We ran r²SCAN+rVV10 on La₂CaSe₄ in I4̄2d and found that its calculated bandgap is 2.15 eV.

We ran an optimally tuned hybrid with spin-orbit coupling on Zn₃Te₂Se in Cc and found that its calculated bandgap is 2.48 eV.

We ran r²SCAN on In₂Pt₂Sc in Pmmn and found that its calculated bandgap is 0.00 eV.

We ran HSE06 on AlZnON in Pca2₁ and found that its calculated bandgap is 3.67 eV.

We ran HSE06 on MoSn₈Pb₇Te₁₆ in Fmm2 and found that its calculated bandgap is 0.00 eV.

When magnesium fluorotitanate in Fm3̄m (spin-restricted) is calculated with PBE0, the calculated bandgap is 7.74 eV.

When Ag₂CaTe₂ in P3̄m1 is calculated with G0W0 with spin-orbit coupling, the calculated bandgap is 1.78 eV.

When Cu₃LaSe₃ in P3̄1m is calculated with an optimally tuned hybrid with spin-orbit coupling, the calculated bandgap is 1.85 eV.

We ran HSE06+D3 on InSiS₃ in P3̄1m and found that its calculated bandgap is 2.15 eV.

When Zn2Ga2O5 in R3m is calculated with HSE06, the calculated bandgap is 2.98 eV.

We ran HSE06 on antifluorite dimagnesium germanide and found that its calculated bandgap is 0.50 eV. Experimentally, it has a band gap of 0.55 eV (polycrystal, thermal gap, extrapolated to 0 K).

When Cu₄TeS₃ in Pmn2₁ is calculated with HSE06, the calculated bandgap is 0.00 eV.

We ran r²SCAN on VCu₂KSe₄ in Ama2 and found that its calculated bandgap is 1.00 eV.

We ran HSE06 on Rh₈NiSr₇Te₈O₄₈ in P1 and found that its calculated bandgap is 1.61 eV.

We ran HSE06 on anti-La2O3-type trimagnesium dinitride and found that its calculated bandgap is 2.81 eV. In the lab, Mg3N2 (anti-bixbyite, Ia-3) shows a band gap of 2.8 eV.

When CuBi₅S₈ in C2/m is calculated with HSE06, the calculated bandgap is 0.49 eV.